h-yttrium indium oxide, temperature: 300, carriers: electrons, doping: 19 by r²SCAN's bands with HSE06's correction to the gap (without spin-orbit coupling) -> calculated band gap of the bands used 3.56 eV
calcite-type scandium borate, temperature: 300, carriers: electrons, doping: 19 by r²SCAN's bands with HSE06's correction to the gap (without spin-orbit coupling) -> calculated band gap of the bands used 6.30 eV